Simulation summary

## free pair of neutral scandium and lead atoms, lowest-lying state found, measured from the free-atom dissociation limit
scalar-relativistic ωB97M-V results
remark: not checked against measurements
interaction energy (0.7 Å apart): 763.5 eV
interaction energy (0.8 Å apart): 462.8 eV
interaction energy (0.9 Å apart): 293.3 eV

## an isolated pair of neutral Rh and Bi atoms, lowest electronic state found, relative to the separate atoms
scalar-relativistic ωB97M-V results
remark: not checked against measurements
interaction energy (0.4 Å apart): 8314.3 eV
interaction energy (0.45 Å apart): 5814.8 eV
interaction energy (0.5 Å apart): 4200.6 eV
interaction energy (0.6 Å apart): 2351.4 eV
interaction energy (0.7 Å apart): 1364.5 eV
interaction energy (0.8 Å apart): 810.1 eV

## free pair of neutral zinc and yttrium atoms, lowest-lying state found, measured from the free-atom dissociation limit
scalar-relativistic MP2 results
remark: not checked against measurements; less sure, as one determinant describes the pair poorly
interaction energy (1.8 Å apart): 6.247 eV
interaction energy (2.4 Å apart): 0.909 eV

## free pair of neutral selenium and rubidium atoms, lowest-lying state found, measured from the free-atom dissociation limit
scalar-relativistic LDA results
remark: not checked against measurements
interaction energy (2.2 Å apart): -0.952 eV
interaction energy (2.4 Å apart): -2.064 eV

## free pair of neutral nickel and niobium atoms, lowest-lying state found, measured from the free-atom dissociation limit
scalar-relativistic ωB97M-V results
remark: not checked against measurements
interaction energy (0.6 Å apart): 1005.0 eV
interaction energy (0.7 Å apart): 539.6 eV
interaction energy (0.8 Å apart): 301.4 eV
interaction energy (0.9 Å apart): 175.6 eV
interaction energy (1 Å apart): 104.9 eV
interaction energy (1.1 Å apart): 62.90 eV

## free pair of neutral argon and bismuth atoms, lowest-lying state found, measured from the free-atom dissociation limit
scalar-relativistic LDA results
remark: not checked against measurements; lacks spin-orbit coupling, which matters here
interaction energy (2.8 Å apart): 0.415 eV
interaction energy (3 Å apart): 0.169 eV
interaction energy (3.25 Å apart): 0.026 eV
interaction energy (3.5 Å apart): -0.027 eV
interaction energy (3.75 Å apart): -0.042 eV

## an isolated pair of neutral In and Re atoms, lowest electronic state found, relative to the separate atoms
scalar-relativistic MP2 results
remark: not checked against measurements; lacks spin-orbit coupling, which matters here
interaction energy (1.8 Å apart): 9.888 eV
interaction energy (2 Å apart): 3.815 eV
interaction energy (2.2 Å apart): 1.385 eV
interaction energy (2.4 Å apart): 0.071 eV

## free pair of neutral oxygen and silicon atoms, lowest-lying state found, measured from the free-atom dissociation limit
scalar-relativistic CCSD(T) results
remark: not checked against measurements
interaction energy (0.8 Å apart): 69.43 eV
interaction energy (0.9 Å apart): 36.07 eV
interaction energy (1 Å apart): 15.70 eV
interaction energy (1.1 Å apart): 3.873 eV
interaction energy (1.2 Å apart): -2.712 eV
interaction energy (1.3 Å apart): -6.139 eV

## an isolated pair of neutral Mo and Ag atoms, lowest electronic state found, relative to the separate atoms
scalar-relativistic PBE0 results
remark: not checked against measurements
interaction energy (2.2 Å apart): 0.024 eV
interaction energy (2.4 Å apart): -0.848 eV

## free pair of neutral hydrogen and rhodium atoms, lowest-lying state found, measured from the free-atom dissociation limit
scalar-relativistic LDA results
remark: not checked against measurements
interaction energy (0.25 Å apart): 590.5 eV
interaction energy (0.3 Å apart): 405.7 eV
interaction energy (0.35 Å apart): 285.8 eV
interaction energy (0.4 Å apart): 203.5 eV
interaction energy (0.45 Å apart): 145.9 eV
interaction energy (0.5 Å apart): 105.5 eV

## free pair of neutral rubidium and iodine atoms, lowest-lying state found, measured from the free-atom dissociation limit
scalar-relativistic MP2 results
remark: not checked against measurements
interaction energy (1.5 Å apart): 43.59 eV
interaction energy (1.6 Å apart): 31.35 eV
interaction energy (1.8 Å apart): 16.14 eV
interaction energy (2 Å apart): 7.279 eV
interaction energy (2.2 Å apart): 2.099 eV
interaction energy (2.4 Å apart): -0.821 eV

## free pair of neutral ruthenium and rhodium atoms, lowest-lying state found, measured from the free-atom dissociation limit
scalar-relativistic ωB97M-V results
remark: not checked against measurements
interaction energy (0.7 Å apart): 945.6 eV
interaction energy (0.8 Å apart): 544.1 eV
interaction energy (0.9 Å apart): 316.9 eV
interaction energy (1 Å apart): 188.0 eV
interaction energy (1.1 Å apart): 112.2 eV
interaction energy (1.2 Å apart): 66.52 eV

## free pair of neutral copper and germanium atoms, lowest-lying state found, measured from the free-atom dissociation limit
scalar-relativistic PBE0 results
remark: not checked against measurements
interaction energy (0.6 Å apart): 804.8 eV
interaction energy (0.7 Å apart): 465.9 eV
interaction energy (0.8 Å apart): 277.5 eV
interaction energy (0.9 Å apart): 166.5 eV
interaction energy (1 Å apart): 97.61 eV
interaction energy (1.1 Å apart): 58.21 eV

## free pair of neutral beryllium and calcium atoms, lowest-lying state found, measured from the free-atom dissociation limit
scalar-relativistic Hartree-Fock results
remark: not checked against measurements
interaction energy (1.3 Å apart): 11.07 eV
interaction energy (1.4 Å apart): 8.524 eV
interaction energy (1.5 Å apart): 6.752 eV
interaction energy (1.6 Å apart): 5.442 eV
interaction energy (1.8 Å apart): 3.614 eV
interaction energy (2 Å apart): 2.481 eV

## an isolated pair of neutral C and Cd atoms, lowest electronic state found, relative to the separate atoms
scalar-relativistic MP2 results
remark: not checked against measurements
interaction energy (0.15 Å apart): 9486.7 eV
interaction energy (0.2 Å apart): 5577.9 eV
interaction energy (0.25 Å apart): 3498.6 eV
interaction energy (0.3 Å apart): 2290.2 eV
interaction energy (0.35 Å apart): 1565.5 eV
interaction energy (0.4 Å apart): 1115.3 eV

## an isolated pair of neutral K and V atoms, lowest electronic state found, relative to the separate atoms
scalar-relativistic CCSD(T) results
remark: not checked against measurements
interaction energy (0.6 Å apart): 531.3 eV
interaction energy (0.7 Å apart): 316.3 eV
interaction energy (0.8 Å apart): 188.3 eV
interaction energy (0.9 Å apart): 119.2 eV
interaction energy (1 Å apart): 80.24 eV
interaction energy (1.1 Å apart): 53.64 eV

## free pair of neutral sodium and calcium atoms, lowest-lying state found, measured from the free-atom dissociation limit
scalar-relativistic ωB97M-V results
remark: not checked against measurements
interaction energy (1.5 Å apart): 11.25 eV
interaction energy (1.6 Å apart): 8.297 eV
interaction energy (1.8 Å apart): 4.928 eV
interaction energy (2 Å apart): 3.246 eV
interaction energy (2.2 Å apart): 2.184 eV
interaction energy (2.4 Å apart): 1.327 eV

## free pair of neutral manganese and hafnium atoms, lowest-lying state found, measured from the free-atom dissociation limit
scalar-relativistic LDA results
remark: not checked against measurements
interaction energy (0.7 Å apart): 643.8 eV
interaction energy (0.8 Å apart): 354.9 eV
interaction energy (0.9 Å apart): 199.5 eV

## an isolated pair of neutral Na and Nb atoms, lowest electronic state found, relative to the separate atoms
scalar-relativistic r2SCAN results
remark: not checked against measurements
interaction energy (1.8 Å apart): 3.884 eV
interaction energy (2 Å apart): 1.775 eV
interaction energy (2.2 Å apart): 0.613 eV
interaction energy (2.4 Å apart): 0.009 eV
interaction energy (2.6 Å apart): -0.366 eV

## free pair of neutral barium and platinum atoms, lowest-lying state found, measured from the free-atom dissociation limit
scalar-relativistic LDA results
remark: not checked against measurements
interaction energy (0.9 Å apart): 537.5 eV
interaction energy (1 Å apart): 332.3 eV
interaction energy (1.1 Å apart): 205.9 eV

## free pair of neutral krypton and ruthenium atoms, lowest-lying state found, measured from the free-atom dissociation limit
scalar-relativistic Hartree-Fock results
remark: not checked against measurements; the basis may hold a barely bound electron too tightly
interaction energy (0.35 Å apart): 6533.9 eV

## free pair of neutral magnesium and sulfur atoms, lowest-lying state found, measured from the free-atom dissociation limit
scalar-relativistic LDA results
remark: not checked against measurements
interaction energy (0.4 Å apart): 928.0 eV
interaction energy (0.45 Å apart): 713.3 eV
interaction energy (0.5 Å apart): 534.2 eV
interaction energy (0.6 Å apart): 298.8 eV
interaction energy (0.7 Å apart): 175.8 eV
interaction energy (0.8 Å apart): 109.1 eV

## an isolated pair of neutral Mg and P atoms, lowest electronic state found, relative to the separate atoms
scalar-relativistic ωB97M-V results
remark: not checked against measurements
interaction energy (0.9 Å apart): 70.36 eV
interaction energy (1 Å apart): 47.92 eV
interaction energy (1.1 Å apart): 33.69 eV
interaction energy (1.2 Å apart): 24.15 eV
interaction energy (1.3 Å apart): 17.41 eV
interaction energy (1.4 Å apart): 12.47 eV

## free pair of neutral chlorine and silver atoms, lowest-lying state found, measured from the free-atom dissociation limit
scalar-relativistic r2SCAN results
remark: not checked against measurements
interaction energy (0.6 Å apart): 839.2 eV
interaction energy (0.7 Å apart): 506.7 eV
interaction energy (0.8 Å apart): 299.1 eV
interaction energy (0.9 Å apart): 178.9 eV
interaction energy (1 Å apart): 110.1 eV
interaction energy (1.1 Å apart): 69.34 eV

## free pair of neutral yttrium and bismuth atoms, lowest-lying state found, measured from the free-atom dissociation limit
scalar-relativistic CCSD(T) results
remark: not checked against measurements; lacks spin-orbit coupling, which matters here
interaction energy (1.1 Å apart): 199.1 eV
interaction energy (1.2 Å apart): 135.3 eV
interaction energy (1.3 Å apart): 93.29 eV
interaction energy (1.4 Å apart): 64.46 eV
interaction energy (1.5 Å apart): 44.60 eV
interaction energy (1.6 Å apart): 30.48 eV

## an isolated pair of neutral Cl and Co atoms, lowest electronic state found, relative to the separate atoms
scalar-relativistic LDA results
remark: not checked against measurements
interaction energy (0.2 Å apart): 8722.0 eV
interaction energy (0.25 Å apart): 5454.0 eV
interaction energy (0.3 Å apart): 3559.3 eV
interaction energy (0.35 Å apart): 2388.4 eV
interaction energy (0.4 Å apart): 1651.6 eV
interaction energy (0.45 Å apart): 1181.8 eV

## free pair of neutral beryllium and sulfur atoms, lowest-lying state found, measured from the free-atom dissociation limit
scalar-relativistic r2SCAN results
remark: not checked against measurements
interaction energy (1.3 Å apart): 1.611 eV
interaction energy (1.4 Å apart): -1.038 eV
interaction energy (1.5 Å apart): -2.591 eV

## free pair of neutral chromium and zirconium atoms, lowest-lying state found, measured from the free-atom dissociation limit
scalar-relativistic CCSD(T) results
remark: not checked against measurements
interaction energy (1.4 Å apart): 10.31 eV
interaction energy (1.5 Å apart): 4.921 eV
interaction energy (1.8 Å apart): -0.520 eV
interaction energy (2 Å apart): -1.103 eV

## free pair of neutral germanium and palladium atoms, lowest-lying state found, measured from the free-atom dissociation limit
scalar-relativistic r2SCAN results
remark: not checked against measurements
interaction energy (1.3 Å apart): 36.60 eV
interaction energy (1.4 Å apart): 21.31 eV
interaction energy (1.5 Å apart): 11.61 eV
interaction energy (1.6 Å apart): 5.501 eV
interaction energy (1.8 Å apart): -0.648 eV
interaction energy (2 Å apart): -2.752 eV

## free pair of neutral hydrogen and niobium atoms, lowest-lying state found, measured from the free-atom dissociation limit
scalar-relativistic MP2 results
remark: not checked against measurements
interaction energy (0.05 Å apart): 7832.9 eV
interaction energy (0.07 Å apart): 4904.6 eV
interaction energy (0.1 Å apart): 2874.2 eV
interaction energy (0.125 Å apart): 1996.6 eV
interaction energy (0.15 Å apart): 1449.4 eV
interaction energy (0.2 Å apart): 841.7 eV

## free pair of neutral sodium and magnesium atoms, lowest-lying state found, measured from the free-atom dissociation limit
scalar-relativistic Hartree-Fock results
remark: not checked against measurements
interaction energy (0.35 Å apart): 909.7 eV
interaction energy (0.4 Å apart): 647.5 eV
interaction energy (0.45 Å apart): 477.3 eV
interaction energy (0.5 Å apart): 364.5 eV
interaction energy (0.6 Å apart): 235.9 eV
interaction energy (0.7 Å apart): 159.3 eV

## an isolated pair of neutral H and Ir atoms, lowest electronic state found, relative to the separate atoms
scalar-relativistic CCSD(T) results
remark: not checked against measurements; lacks spin-orbit coupling, which matters here
interaction energy (0.45 Å apart): 179.8 eV
interaction energy (0.5 Å apart): 130.8 eV
interaction energy (0.6 Å apart): 71.02 eV
interaction energy (0.7 Å apart): 39.23 eV
interaction energy (0.8 Å apart): 21.39 eV
interaction energy (0.9 Å apart): 10.98 eV